First-principles data

| crystal | system | functional | remark | average Cl–Hf ICOHP of added Cl bonded to 1 Hf [eV] | avg. Cl-Hf bond order from ICOBI, added Cl on 1 Hf |
|---|---|---|---|---|---|
| amorphous HfO2 with 6.7 OH per nm², after replacing 1.7 OH per nm² by Cl | 1.20 nm² cell | r2SCAN+rVV10 | a rebuilt layer, which a real surface needn't reach; from a provisional projection; one patch of a glass that a learned potential made | -3.87 | 0.59 |